DFT results

crystal & system & theory & remark & stable charge state q for E$_{F}$ at valence-band maximum of β-Ga$_{2}$O$_{3}$ [e] & stable charge state q for E$_{F}$ at conduction-band minimum of β-Ga$_{2}$O$_{3}$ [e] \\
\hline
Ti on Ga's site with added H near the interface of amorphous Al2O3 on β-Ga2O3(-201) & 2.3 Å into the β-Ga2O3 from interface 1 & HISS & one site in one model; shallow levels aren't counted; its depth differs with its charge & 2 & -1 \\